DFT results

AuAg (P-6m2), (11-20) facet, d_slab = 7.3 Å / GGA-PBE (remark: doubtful) / density of states within about 0.2 eV of the Fermi level 0.280 states/eV per atom
Li2Pt (P6/mmm), (11-20) facet, d_slab = 6.3 Å / r²SCAN (remark: doubtful: it includes the strain energy of another functional's geometry) / surface energy 1.03 J/m²